Computed values

- RhPdGe (F-43m): r2SCAN meta-GGA mean atomic volume 16 Å³/atom
- Zr₄Ni₃Rh (Pmm2, orthorhombic): r2SCAN meta-GGA bulk resistivity times mean free path along the axis where the product is largest 18.1 ×10⁻¹⁶ Ω m²